DFT results

With r2SCAN, we obtain for In$_9$Cu$_3$Se$_{14}$ (space group P1) a shear elastic modulus of 15 GPa and a Young modulus of 38 GPa.
With r2SCAN, we obtain for TaGdO$_3$ (space group P2$_1$) a shear elastic modulus of 71 GPa and a Young modulus of 188 GPa.
Calculations on Sn$_5$AuAg$_2$P$_6$ (space group Cm) with r2SCAN yield a shear elastic modulus of 30 GPa and a Young modulus of 78 GPa.
With r2SCAN+rVV10, we obtain for Ag$_2$Ba$_3$Li$_2$KPo$_2$Te$_6$ (space group Cmm2) a shear elastic modulus of 19 GPa and a Young modulus of 48 GPa.